Q: What does hybrid DFT (HSE06) give for RbTiPo2 (C2/c)?
A: The calculated band-gap energy is 1.7 eV.

Task: estimate the r2SCAN+rVV10 result for BaSc2As2 (I4/mmm).
Answer: calculated band-gap energy 0.0 eV

Task: estimate the hybrid DFT (HSE06) result for FrAgMgS2 (Cmme).
Answer: calculated band-gap energy 3.2 eV

Q: What does hybrid DFT (HSE06) give for CsCdSb (P4/nmm)?
A: The calculated band-gap energy is 0.0 eV.

Task: estimate the DFT (r2SCAN) result for AcSc(BO3)2 (R-3).
Answer: calculated band-gap energy 5.5 eV

Q: What does hybrid DFT (HSE06) give for BaCoTe2O8 (C2/m)?
A: The calculated band-gap energy is 2.5 eV.

Task: estimate the hybrid DFT (HSE06) result for Rb3MnSc3S8 (R-3m).
Answer: calculated band-gap energy 1.1 eV

Task: estimate the hybrid DFT (HSE06) result for BaAgVS4 (P21/m).
Answer: calculated band-gap energy 1.8 eV

Q: What does hybrid DFT (HSE06) give for RbNa2LaBr6 (R3)?
A: The calculated band-gap energy is 5.7 eV.

Q: What does r2SCAN+U give for GeVO4 (I-4)?
A: The calculated band-gap energy is 1.1 eV.

Q: What does r2SCAN+rVV10 give for C16H17NO6 (P-1)?
A: The calculated band-gap energy is 1.9 eV.

Q: What does DFT (r2SCAN) give for Ti2PdN (Cmcm)?
A: The calculated band-gap energy is 0.0 eV.

Task: estimate the hybrid DFT (HSE06) result for Co2P2O7 (P21/c).
Answer: calculated band-gap energy 4.9 eV

Q: What does DFT (r2SCAN) give for Sr2Pt4SnSb3 (P-4m2)?
A: The calculated band-gap energy is 0.0 eV.

Task: estimate the DFT (r2SCAN) result for Sr3ZnAl4O10 (Pca21).
Answer: calculated band-gap energy 4.3 eV

Task: estimate the hybrid DFT (HSE06) result for SrEuTe2 (R-3m).
Answer: calculated band-gap energy 1.4 eV

Q: What does DFT (r2SCAN) give for Ta2V3Mo6 (C2/m)?
A: The calculated band-gap energy is 0.0 eV.

Q: What does DFT (r2SCAN) give for Eu2(CO3)3 (C2)?
A: The calculated band-gap energy is 0.3 eV.

Q: What does hybrid DFT (HSE06) give for InHfF5 (P21/c)?
A: The calculated band-gap energy is 4.1 eV.

Q: What does DFT (r2SCAN) give for Y2Ni3Ge4 (Cmce)?
A: The calculated band-gap energy is 0.0 eV.

Task: estimate the hybrid DFT (HSE06) result for La5AgTe4 (Immm).
Answer: calculated band-gap energy 0.0 eV

Q: What does hybrid DFT (HSE06) give for Co4PdSe8 (F-43m)?
A: The calculated band-gap energy is 0.0 eV.

Q: What does hybrid DFT (HSE06) give for H5As3O10 (P-1)?
A: The calculated band-gap energy is 5.5 eV.

Task: estimate the r2SCAN+rVV10 result for C22H36N4O8 (P-1).
Answer: calculated band-gap energy 4.1 eV